Simulation summary

LaScIn (P4/nmm); PBEsol+SOC; E_f -0.35 eV atom⁻¹
MgCdGa7 (Imm2); GGA-PBEsol; E_f -0.02 eV atom⁻¹
Ta4WC5 (C2/m); r2SCAN-L (remark: doubtful: it includes the strain energy of another functional's geometry); E_f -0.50 eV atom⁻¹
Dy3PdIn5 (P-62m); GGA-PBEsol; E_f -0.62 eV atom⁻¹
InGa3Al4N2P6 (Cm); GGA-PBEsol; E_f -0.28 eV atom⁻¹
BaPt4Al4 (I4/m); r2SCAN meta-GGA; E_f -1.03 eV atom⁻¹
W4Sn2TeS7Se4 (P1); rev-vdW-DF2; E_f -0.45 eV atom⁻¹
CdZn3STe3 (Amm2); DFT-LDA; E_f -0.36 eV atom⁻¹
Co6Ga4Sn3Ge (C2); r2SCAN meta-GGA; E_f -0.02 eV atom⁻¹
pilsenite (Bi4Te3); PET-OMAD-S+D3(BJ) (machine-learned potential); E_f -0.17 eV atom⁻¹
FeCoNi3 (Cmcm); HSE06 hybrid DFT (remark: doubtful: it includes the strain energy of another functional's geometry); E_f -0.18 eV atom⁻¹
Sc2SbAsS6 (Pm); rVV10; E_f -1.17 eV atom⁻¹
WMo2SSe5 (Cm); r2SCAN+rVV10; E_f -0.76 eV atom⁻¹
In3NP2 (Imm2); r2SCAN meta-GGA; E_f -0.19 eV atom⁻¹
SrCa3Ag8 (C2); r2SCAN meta-GGA; E_f -0.28 eV atom⁻¹
TiVFeCo (F-43m); GGA-PBEsol; E_f -0.27 eV atom⁻¹
Cu3NiAl6 (Amm2); MACE-MPA-0 (machine-learned potential); E_f -0.21 eV atom⁻¹
La2In (Pnma); HSE06 hybrid DFT (remark: doubtful: it includes the strain energy of another functional's geometry); E_f -0.46 eV atom⁻¹
Y2VO5 (C2/c); r2SCAN meta-GGA; E_f -3.42 eV atom⁻¹
NbCuTe2 (P21/m); r2SCAN+SOC; E_f -0.39 eV atom⁻¹
TiMnSe4 (C2/m); rev-vdW-DF2; E_f -0.78 eV atom⁻¹
TiCoP (Pnma); PET-OMat-S (machine-learned potential); E_f -1.13 eV atom⁻¹
Sc6Cd5Si (Cmmm); HSE06 hybrid DFT; E_f -0.38 eV atom⁻¹
Ca2CdAsBi (Cmc21); DFT-LDA (remark: doubtful: it includes the strain energy of another functional's geometry); E_f -0.86 eV atom⁻¹
BaNiGa2 (R-3m); HSE06 hybrid DFT (remark: doubtful: it includes the strain energy of another functional's geometry); E_f -0.40 eV atom⁻¹
Hf2SSe3 (Pmn21); rVV10; E_f -1.37 eV atom⁻¹
LaScNi2Sn2 (P-3m1); GGA-PBEsol; E_f -0.71 eV atom⁻¹
Ti4Cu2Al3Pt (Amm2); GGA-PBEsol; E_f -0.45 eV atom⁻¹
BaCaAs2 (P-6m2); r2SCAN meta-GGA; E_f -1.30 eV atom⁻¹
HfZr2AlC (Cmc21); r2SCAN meta-GGA; E_f -0.71 eV atom⁻¹
ZrPt7Ge2 (I4/mmm); rev-vdW-DF2 (remark: doubtful: it includes the strain energy of another functional's geometry); E_f -0.66 eV atom⁻¹
MnAuO3 (P21/m); GAM (remark: not the ground state; doubtful: it includes the strain energy of another functional's geometry); E_f -0.64 eV atom⁻¹